First-principles data

We ran r2SCAN on Si: the Si(001) surface with 3 Ge added, structure 6394f3 and found that its energy change from the start is -0.40 eV.